* LaAuAl in P-62m: r²SCAN+rVV10+SOC volume 23 Å³ per atom